In₅GaAs₂Sb₄ (#8), +0.5% biaxial strain in the (010) plane / PET-OMat-S (machine-learned potential) / strain-induced change in total energy 0.426 meV atom⁻¹ / ⟨σ_∥⟩ (tension positive) 0.409 GPa
Ti3TaMg2C2 (P3m1) / r2SCAN meta-GGA / calculated bandgap energy 0.00 eV
SrHOBr (#186) / optB88-vdW (remark: without LO-TO splitting) / maximum zone-center phonon frequency (no LO-TO splitting) 3499 cm^-1
GaAl₄N₂As₃ (#119), at 12 GPa / r2SCAN-L / volume 15.3 Å^3/atom
C₁₀H₄Cl₂N₄Se₄ (#14) / HSE06+D3 / volume 15.3 Å^3/atom
Hf3ZrO2 (C2/m) / rMS-RPBEl / DOS within ~0.4 eV of E_F 0.386 states/eV per atom
Mn₃FePt₂Ni₆ (#25) / r2SCAN meta-GGA / enthalpy of formation -0.28 eV atom⁻¹
CuAl₈ (#139), on the lattice of NbAl8 / HISS / DOS within ~0.2 eV of E_F 0.276 states/eV per atom
RbBeP (#194) / r2SCAN meta-GGA / directionally averaged hole effective mass (harmonic mean) 0.414 m_e
MgIn₂GeN₄ (#25) / DFT (PBEsol) (remark: without LO-TO splitting) / maximum zone-center phonon frequency (no LO-TO splitting) 702 cm^-1
NaCl-type HgO, at 16 GPa / HSE12s / calculated bandgap energy 0.00 eV [expt.: HgO (montroydite, Pnma) at ambient pressure: band gap = 1.9 eV]
CaCu₂Sn₂ (#12) / r2SCAN-L / DOS within ~0.2 eV of E_F 0.372 states/eV per atom
ZnSnSSe (#186), +0.5% biaxial strain in the (0001) plane / r2SCAN+rVV10 / unit cell dimension a 3.945 Å / lattice parameter c 15.62 Å / volumetric mass density 4.656 g/cc / average nearest-neighbor distance 2.493 Å / smallest first-neighbour distance of tin 2.622 Å / longest center-to-vertex distance in the Sn coordination polyhedron 2.793 Å
Nb₈In (#139) / PET-OMAD-S (machine-learned potential) / elastic stiffness c44 26.42 GPa / Poisson's ratio (Voigt–Reuss–Hill average) 0.417 / aggregate compressional wave velocity V_P 4.472 km s⁻¹ / speed of sound (shear waves, polycrystal) 1.687 km s⁻¹ / θ_D from the mean sound velocity 217.4 K
ordered Cd₀.₆Hg₀.₄Se (#44) / PET-OMAD-S (machine-learned potential) / volume 28.4 Å^3/atom
KInC2O6 (R-3) / r2SCAN meta-GGA (remark: doubtful) / effective mass of electrons 0.91 m_e
SrGa₂ (#191), +4.5% uniaxial strain along [1-100] / PBEsol+D3(BJ) (remark: doubtful) / strain-induced change in total energy 16.36 meV atom⁻¹
C8H4N2S2 (P21/c), at 4 GPa / r2SCAN+D3(BJ) / directionally averaged hole effective mass (harmonic mean) 1.764 m_e
BaNiCl₆ (#166) / WC / optical transition energy (median) 1.398 eV
TaB (Fm-3m) / HSE06 hybrid DFT / DOS within ~0.2 eV of E_F 0.142 states/eV per atom / arithmetic mean of the Voigt and Reuss shear moduli 173.3 GPa / VRH-averaged elastic modulus E 428.5 GPa / elastic stiffness c11 598.8 GPa / elastic stiffness c12 106.4 GPa / elastic stiffness c44 136.6 GPa
P₂S₃ (#62) / PET-OMAD-S+D3(BJ) (machine-learned potential) / volume 17.8 Å^3/atom
CsNa2SbSe4 (I-42m) / DFT (PBEsol) / directionally averaged hole effective mass (harmonic mean) 1.834 m_e / arithmetic mean of the Voigt and Reuss shear moduli 7.37 GPa / VRH-averaged elastic modulus E 19.50 GPa / elastic stiffness c11 37.97 GPa / elastic stiffness c12 18.48 GPa
ordered Zr₀.₅Ti₀.₅PdSi (#160) / DFT (PBEsol) (remark: doubtful) / total (electronic + ionic) dielectric constant 24.0
ordered Zr₀.₅Ti₀.₅Se₂ (#10) / HSE06 hybrid DFT (remark: doubtful: it includes the strain energy of another functional's geometry) / enthalpy of formation -1.40 eV atom⁻¹
Ga6Al2As5Sb3 (R3m) / PET-OMAD-S (machine-learned potential) / elastic stiffness c44 30.19 GPa / Poisson's ratio (Voigt–Reuss–Hill average) 0.257 / estimated Vickers hardness (empirical correlation) 4.939 GPa / aggregate compressional wave velocity V_P 4.459 km s⁻¹ / speed of sound (shear waves, polycrystal) 2.550 km s⁻¹ / θ_D from the mean sound velocity 288.4 K
K₄CuAgSbBi (#8), +1.5% uniaxial strain along [001], other dimensions held / GW (G₀W₀@r2SCAN) / calculated bandgap energy 1.71 eV
NaCl-type HgS / DFT (PBEsol) (remark: doubtful) / arithmetic mean of the Voigt and Reuss shear moduli 22.84 GPa / VRH-averaged elastic modulus E 62.69 GPa / Poisson's ratio (Voigt–Reuss–Hill average) 0.373 / aggregate compressional wave velocity V_P 3.450 km s⁻¹ / speed of sound (shear waves, polycrystal) 1.555 km s⁻¹ / θ_D from the mean sound velocity 190.9 K [expt.: HgS (cinnabar, P3121): longitudinal speed of sound = 2.4 km/s, transverse speed of sound = 1.27 km/s; HgS (phase not stated): Debye temperature = 152 K (calorimetric, extrapolated to 0 K)]
InGa6P3Sb4 (R3m) / DFT-LDA / calculated bandgap energy 0.00 eV
Ti₃Mo₂C₂N₃ (#160), at 8 GPa / r2SCAN meta-GGA / calculated bandgap energy 0.00 eV
Hg3AsI3 (Pm) / DFT (PBEsol) / θ_D from the mean sound velocity 83.77 K
Zr2B3 (Cmcm), +1% uniaxial strain along [001] / r2SCAN meta-GGA / longest center-to-vertex distance in the B coordination polyhedron 1.866 Å / mean lateral strain ε_lat -0.148 %
ordered In₀.₅Al₀.₅Te (#160) / RPA@r2SCAN / enthalpy of formation -0.43 eV atom⁻¹